Calculated properties

RPBE//rev-vdW-DF2 gives the surface reaction cyclo[C(CH3)CH2CH2CH2CH2](ads) → cyclo[C(CH3)CH2CH2CH2CH](ads) + H(ads) on Ir(100) (remark: not checked against measurements) a reaction energy (each species adsorbed separately) of -0.53 eV. RPBE//rev-vdW-DF2 predicts that the reaction Si3H8* → SiH3SiHSiH3* + H* on Co/Si-terminated CoSi(100) precovered with 3.4 CO per nm² (1.17 nm² cell) (remark: not checked against measurements; it may split as it lands; an adsorbate has partly split) has a reaction energy (each species adsorbed separately) of -0.91 eV. optB88-vdW//rev-vdW-DF2 gives the step from cyclo[C(CHC)CH(O)CHCHCH]* and O* (initial state) to cyclo[C(CHC)CH(O)CHCCH]* and OH* (final state) on the Rh(100) facet (remark: not checked against measurements) a reaction energy (each species adsorbed separately) of 0.55 eV. optB88-vdW//rev-vdW-DF2 gives the reaction MoH2Cp2* + O* → MoH2(cyclo[CCHCHCHCH])(Cp)* + OH* on Mo(111) (remark: this method puts whole depositions too far uphill; an adsorbate's ring lies on the surface, and has nearly left its metal) a reaction energy (each species adsorbed separately) of 0.22 eV. r2SCAN+rVV10//rev-vdW-DF2 gives the reaction Hf(NH2)Cp2Cl2* → Hf(HCl)Cp2(NH)Cl* on Hf/N-terminated HfN(100) (remark: this method puts whole depositions too far uphill; an adsorbate's ring lies on the surface, and has nearly left its metal) a reaction energy (each species adsorbed separately) of 1.68 eV. optB88-vdW//rev-vdW-DF2 predicts that bond cleavage in adsorbed SiCl3CH3 yielding SiCl2CH3* + Cl* on the Mo/Si termination of tetragonal MoSi2(110) (remark: not checked against measurements) has a reaction energy (each species adsorbed separately) of -0.31 eV. optB88-vdW//rev-vdW-DF2 predicts that the reaction Al(N(CH3)2)3Cl* → Al(N(CH3)2)2Cl* + N(CH3)2* on Al/Cu-terminated θ-CuAl2(101) (remark: this method puts whole depositions too far uphill; the surface itself rearranges) has a reaction energy (each species adsorbed separately) of -0.50 eV. r2SCAN+rVV10//rev-vdW-DF2 predicts that the reaction IrF* → Ir* + F* on Al/Ir-terminated IrAl(110) precovered with 15.6 Al per nm² (surface cell area 1.02 nm²) (remark: this method puts whole depositions too far uphill; the surface itself rearranges) has a reaction energy (each species adsorbed separately) of -0.62 eV. r2SCAN+rVV10//rev-vdW-DF2 predicts that CH2NCH(ads) → CH2NC(ads) + H(ads) on Al/Cu-terminated η2-CuAl(001) in the b < c < a axis setting (remark: not checked against measurements) has a reaction energy (each species adsorbed separately) of 0.78 eV. r2SCAN+rVV10 gives the etch step (*Ge)(*GeH)2GeI + HI(g) → (*GeH)2GeI2 + *GeH (HI breaking the Ge-Ge back bond) on Ge(110):H (1 H per top Ge) (1.36 nm² surface cell) (remark: not checked against measurements; other bonds change too) a reaction energy (from the separated reactants to the product) of -0.23 eV. rev-vdW-DF2 gives the reaction CH2CHNCH2* → CH2NCHCH* + H* on Al-terminated Ni2Al3(10-11) (remark: not checked against measurements) a reaction energy (each species adsorbed separately) of 0.25 eV. RPBE//rev-vdW-DF2 predicts that HCOOH* → HCOO* + H* on Ru(0001) precovered with 1.3 cod nm⁻² (1.59 nm² cell, cod: 1,5-cyclooctadiene) (remark: not checked against measurements) has a reaction energy (each species adsorbed separately) of -1.01 eV. r2SCAN+rVV10 gives the reaction O-H* + O-SiHCl2* → (O)2SiHCl* + HCl (later ligand exchange; following O-H* + SiHCl3 → O-SiHCl2* + HCl; the grafted Si is bonded to one O of the surface) on hydroxylated α-Al2O3 substrate, (0001) face, bridging OH site density 15.3 nm⁻² (1.37 nm² surface cell) (remark: not checked against measurements) a reaction energy (to the separated products, at the best site found) of 0.51 eV. rev-vdW-DF2 predicts that Ta(CH3O)5(NH)(ads) → Ta(CH3O)4(NH)(ads) + CH3O(ads) on ε-TaN(10-11) (N termination) (remark: this method puts whole depositions too far uphill) has a reaction energy (each species adsorbed separately) of -1.38 eV. rev-vdW-DF2 on r2SCAN+rVV10 geometries gives the reaction C=C + HCl → C(Cl)-CH of one molecule with one C=C bond in a-C:H network whose H atomic fraction is 36% (represented by C96H54) (typical C=C bond (1.32 Å) whose attacked C has 3 C neighbours and whose other C has 3 C neighbours angled at 116° and 126° to the bond) (remark: the same calculation in r2SCAN+rVV10 missed its lab check on reaction energies; the glass is a bond-switching model) a reaction energy (from the free gas and the empty glass, negative if favourable) of 1.61 eV. optB88-vdW//rev-vdW-DF2 gives the dissociation of adsorbed CH2CHCCH into adsorbed CH2CHCC and H on Si/Ti-terminated C54 TiSi2(131) (a < b < c setting) (remark: not checked against measurements) a reaction energy (each species adsorbed separately) of 0.31 eV.